Calculated properties

LDA gives SrCu2Sb2 (space group P-4m2, tetragonal) a density of states within about 0.2 eV of the Fermi level of 0.343 states/eV per atom.
PBEsol gives α-quartz-type FePO4 (space group P3_121, trigonal) (remark: not the ground state; doubtful) a calculated band gap of 1.15 eV.
LDA predicts that NaYCdN2 (space group P-4m2, tetragonal) has a volume of 18.9 Å³ per atom.
PBE gives AlB2-type MgB2 (space group P6/mmm) a density of 2.649 g/cm³, a mean distance to the nearest neighbour of 2.017 Å, a lattice constant a of 3.076 Å, a lattice constant c of 3.514 Å and a mean distance from the Mg site to its 12 nearest neighbours of 2.498 Å. In the lab, it shows a density of 2.57 g/cm³ (hexagonal, 298 K) and a = 3.085, c = 3.521 Å (polycrystal, 298 K, sintered 660 C 48 h, XRD Rietveld refinement).
HSE06@PBE predicts that CdZn2O3 (space group Imm2, orthorhombic) ((001) in-plane biaxial strain of -0.75%) has a calculated smallest direct gap of 1.734 eV.
MACE-MPA-0 (machine-learned potential) gives MgZnAs2O7 (space group C2, monoclinic) a formation energy of -1.73 eV per atom.
rSCAN predicts that wurtzite CdS (space group P6_3mc, hexagonal) ((11-20) in-plane biaxial strain of +2.4%) has a mean electron effective mass of 0.14 electron masses. Experimentally, unstrained CdS (P63mc) has an electron mass of 0.2 m_e (0 K).
PBE+D3(BJ) predicts that Mo4SSe7 (space group Pm) (+1.2% uniaxial strain along [100]) has a volume of 19.5 Å³ per atom.
r2SCAN predicts that cubic SrSnO3 (space group Pm-3m, cubic) (7.5 GPa) has a mean electron effective mass of 0.23 electron masses.
PBEsol gives La2FeAlO6 (space group Fm-3m, cubic) (2.5 GPa) (remark: doubtful) a volume of 10.6 Å³ per atom.
r2SCAN predicts that Sr3Si2P4 (space group C2/c) (on the lattice of Sr3Si2As4) (remark: without LO-TO splitting) has a highest zone-center phonon frequency of 474 cm⁻¹.
r2SCAN predicts that Hg5Se2Te3 (space group R3m, rhombohedral) ((001) in-plane biaxial strain of +2%) has a volume of 33.9 Å³ per atom.
GW (G0W0 from PBE) predicts that GaAlN2 (space group P3m1, trigonal) (uniaxial [0001] strain of +2%) has a calculated smallest direct gap of 4.081 eV.
HSE06@PBE gives MgZnO2 (space group P3m1, trigonal) (-3.6% (0001) biaxial strain, out-of-plane dimension fixed) a calculated band gap of 3.24 eV. Experiment gives Mg0.5Zn0.5O (alloy) a band gap of 4.5 eV (film).
GLLB-SC gives SnSi3O8 (space group C2/m, monoclinic) ((100) in-plane biaxial strain of -0.5%) a mean electron effective mass of 0.44 electron masses.
SevenNet-l3i5+D3(BJ) (machine-learned potential) predicts that GdOBr (space group P4/nmm, tetragonal) ((001) in-plane biaxial strain of -3%) (remark: without LO-TO splitting) has a highest zone-center phonon frequency of 529 cm⁻¹.
PBE gives Ag2LiScCl6 (space group Fm-3m) (at 4.5 GPa) a hole mass (harmonic mean over directions) of 1.262 m_e.
PBE predicts that KBiSn2O6 (space group Fm-3m, cubic) (remark: without LO-TO splitting) has a highest zone-center phonon frequency of 788 cm⁻¹.
PBEsol gives NbTaC2 (space group P4/mmm) a formation energy of -0.67 eV per atom.
PET-OMat-S (machine-learned potential) gives B2 MnNi (lattice parameters set to MnZn values) a shear modulus (Hill average) of 45.25 GPa, a Young's modulus (Hill average) of 119.5 GPa, an elastic constant C11 of 139.0 GPa, an elastic constant C12 of 96.43 GPa, an elastic constant C44 of 74.56 GPa and a Poisson's ratio (Hill average) of 0.320.
PET-OMat-S (machine-learned potential) predicts that PdCrO2 (space group C2/m, monoclinic) (uniaxial [010] strain of +1.5%) (remark: doubtful: it relaxed to a cell whose proportions differ from the given one's by over 8%) has a volume of 12.0 Å³ per atom.
LDA predicts that a sheet of Ga2SbAsSe3Te3 (remark: doubtful) has an electron affinity of 5.26 eV.
PBE predicts that RuV3O8 (space group Cmmm, orthorhombic) (uniaxial [001] strain of -1.5%) (remark: doubtful) has a lattice constant a of 6.554 Å, a lattice constant b of 6.605 Å, a lattice constant c of 5.559 Å, a density of 5.271 g/cm³, a mean distance to the nearest neighbour of 1.918 Å and a shortest distance from O to its first shell of neighbours of 1.905 Å.
WC gives LaHg2 (space group P6/mmm, hexagonal) a density of states within about 0.2 eV of the Fermi level of 0.697 states/eV per atom and a mean Fermi velocity of 5.456 10⁵ m/s.
MACE-MPA-0 (machine-learned potential) predicts that Sr2ScNbO6 (space group Amm2, orthorhombic) ((010) in-plane biaxial strain of -3%) has a volume of 13.4 Å³ per atom.
PBEsol gives Cd2Zn6S5Se3 (space group P3m1, trigonal) ((11-20) in-plane biaxial strain of +1%) a volume of 21.9 Å³ per atom.
PET-OMAD-S (machine-learned potential) gives SrHfO3 (space group P4/mbm) (-3% biaxial strain in the (110) plane) a lowest optical phonon at the zone centre (negative if imaginary) of -70.82 cm⁻¹.
r²SCAN+D3(BJ) predicts that TaWSSe3 (space group Pm, monoclinic) has a lattice constant a of 5.799 Å, a lattice constant b of 3.341 Å, a lattice constant c of 12.84 Å, a density of 8.461 g/cm³, a mean distance to the nearest neighbour of 2.493 Å and a β of the conventional cell of 90.16 °.
PBEsol predicts that Li2TaNbO6 (space group R-3, rhombohedral) has a calculated smallest direct gap of 2.972 eV.
AM05 predicts that W2MoN3 (space group P3m1) has a formation energy of -0.36 eV per atom.
MACE-MPA-0 (machine-learned potential) predicts that TiSnTe4 (space group Imma, orthorhombic) has a bulk modulus of 19 GPa.
PBE predicts that TiTaAl4 (space group Amm2) has a lattice constant a of 3.786 Å, a lattice constant b of 3.939 Å, a lattice constant c of 13.15 Å, a density of 5.702 g/cm³ and a mean distance to the nearest neighbour of 2.733 Å.